* cubic Ag [No. 225], unsupported (111) film with a thickness of 4.98 nm, made, thickness of 21 atomic planes: r2SCAN (remark: this method missed its lab check on elements' work functions) work function Φ 4.34 eV
* hydroxylated MgO(111), with 13.1 bridging OH per nm², after adsorbing 1.1 HF per nm², removal of one surface atom as H2O(g), 0.92 nm² cell: RPBE//r2SCAN+rVV10 (remark: not checked against measurements; a rebuilt layer, which a real surface needn't reach; an upper bound) removal energy of the most easily removed site found, with surface species providing any ligands 0.28 eV